{"formula": "m-hafnia", "case": "complex formed by a Lu dopant on a Hf site and a Ti dopant on a Hf site, charge +2, spin 3/2, about C1 symmetry, nucleus: O with 1 Ti at 1.83 Å, 1 Lu at 2.27 Å and 1 Hf at 2.32 Å, 2.55 Å from the atom with the most spin", "xc": "DD-PBE0 on HSE06 geometries", "isotropic ¹⁷O HFCC [MHz]": -11.0, "¹⁷O anisotropic HFCC A_aniso (A∥ = A_iso + 2A_aniso) [MHz]": 5.75, "net spin within the atom's Voronoi cell [electrons]": 0.202}
{"formula": "ruthenium", "sg": "P63/mmc, No. 194", "case": "(0001) cleavage through a layer of interstitial H, 7.9 H per nm² or 1 per 2 primitive cells of the plane, neutral cell, cut between atomic planes 2.13 Å apart", "xc": "r2SCAN", "unrelaxed separation energy at an opening displacement of 0.25 Å [J/m^2]": 0.413, "unrelaxed separation energy at an opening displacement of 0.45 Å [J/m^2]": 1.038, "unrelaxed separation energy at an opening displacement of 0.52 Å [J/m^2]": 1.273, "unrelaxed separation energy at an opening displacement of 0.65 Å [J/m^2]": 1.703, "unrelaxed separation energy at an opening displacement of 0.9 Å [J/m^2]": 2.469, "unrelaxed separation energy at an opening displacement of 1.4 Å [J/m^2]": 3.569}
{"formula": "silicon (100) surface in the 2×1 reconstruction with one hydrogen atom at each end of every dimer", "case": "etch step (*Si)2(*SiH)SiF + HF(g) → (*Si)(*SiH)SiF2 + *SiH (HF breaking the Si-Si back bond; doped with P; P in place of a subsurface Si, two bonds from the site), 1.18 nm² cell", "xc": "r2SCAN+rVV10", "remark": "a state is metallic, and so sensitive to the k-mesh", "ΔE_ZPE, adsorbed reactant to TS [eV]": -0.16, "ZPE correction to the transition-state energy relative to the separated reactants [eV]": -0.09, "change in zero-point energy upon adsorption, before reaction [eV]": 0.07}
{"formula": "TiTaN2", "sg": "I41/amd, No. 141", "case": "Ge dopant on a N site, an ordered alloy", "xc": "PBEsol on r2SCAN geometries", "remark": "not checked against measurements", "heat of solution of germanium (references: bulk Ge, N2) [eV]": 6.71}
{"formula": "ditantalum nitride", "sg": "P-31m, No. 162", "case": "C interstitial migration, at rest C takes a site of N and pushes that atom out, in the fastest direction, within the (001) plane", "xc": "r2SCAN + harmonic transition-state theory", "remark": "not checked against measurements; the lowest interstitial has a host atom off its site, which may take a high barrier to reach; in the undisturbed crystal it would dissolve less, bind to vacancies more strongly and perhaps move faster; reaching this path from the most stable site may cost more", "log₁₀ D (D in m²/s) at 100 °C": -50.3, "log₁₀ D (D in m²/s) at 400 °C": -31.1, "log₁₀ D (D in m²/s) at 800 °C": -22.3, "Arrhenius activation energy Ea of diffusion at 400 °C [eV]": 3.18, "log₁₀ of the diffusivity prefactor in m²/s at 400 °C": -7.3}
{"formula": "interstitial H near the interface of non-crystalline SiO2 on β-Ga2O3(-201)", "case": "1.5 Å into the amorphous SiO2 from interface 2, bonded to 1 O at charge +1, bonded to 1 Ga at charge -1", "xc": "HSE06", "remark": "one site in one model; the H stays a proton, with its electrons on the stack's own atoms; this method missed its lab check", "isotropic Ga-69 hyperfine coupling constant of the atom with the largest spin density, charge state 0 [MHz]": 4589.6}
{"formula": "Rh", "sg": "Fm-3m", "case": "randomly placed F atoms on Rh sites, 2.9 per 100 lattice sites, atoms at rest, averaged over directions", "xc": "LDA + Kubo-Greenwood on PBEsol geometries", "remark": "many defects may have changed form on relaxing", "ρ0 [μΩ·cm]": 10.8, "residual electrical resistivity normalized by defect concentration [μΩ cm per % of sites]": 3.7}
{"formula": "copper dialuminide", "sg": "I4/mcm, No. 140", "case": "randomly distributed Ta_Al substitutional defects, 11.9 per 100 lattice sites, or 18% of the Al sites", "xc": "r2SCAN on PBEsol geometries", "electronic density of states at the Fermi energy, N(EF) [states/(eV atom)]": 0.37}
{"formula": "RuTi", "sg": "Pm-3m, No. 221", "case": "one O atom captured by the Ru monovacancy, O next to 1 Ru and 4 Ti", "xc": "PBEsol on rescaled r2SCAN geometries", "remark": "not checked against measurements", "vacancy trapping energy of interstitial oxygen neglecting zero-point energy (positive when trapping is favorable) [eV]": 2.54, "Eb(O–vacancy) for interstitial O (positive = bound, incl. r²SCAN ZPE) [eV]": 2.54}
{"formula": "the gas-phase protolysis Ni(CH2CHCH2)Cp + CH3CH(CH3)OH → Ni(CH3CH(CH3)O)Cp + CH3CHCH2", "xc": "ωB97X-D3(BJ)", "S(products) − S(reactants) at 298 K and 1 bar [J/(mol K)]": 19.6, "ZPE contribution to the enthalpy of reaction [kJ mol⁻¹]": -3.5}
{"formula": "amorphous 2:1:2 indium-gallium-zinc oxide", "case": "O atom (bonded to 2 In and 1 Ga; 3.99 Å from the defect) at an O vacancy holding one H (charge +1; as H on metal; the missing O was bonded to 2 In and 1 Zn; nearest metals In at 2.0 Å, Zn at 2.1 Å, In at 2.1 Å, Zn at 2.9 Å and Ga at 3.6 Å)", "xc": "HSE06 on r2SCAN geometries", "remark": "such values missed their lab check; a learned potential made the glass", "C_Q(¹⁷O) [MHz]": 4.50}
{"formula": "an extra Zn atom in amorphous SiBCN with 8% H", "case": "charge 0, mean over cells", "xc": "r2SCAN", "remark": "the glass is a bond-switching model; the guest binds to a flaw of the glass in some cells", "q_Bader(Zn) at the starting point of migration [e]": 1.15, "total spin moment at the initial state (IS) of the hop [μB]": 0.0, "d_min(Zn–X), X = any atom, migration initial state [Å]": 1.93, "strain energy of the amorphous host at the initial state of the hop [eV]": 2.20}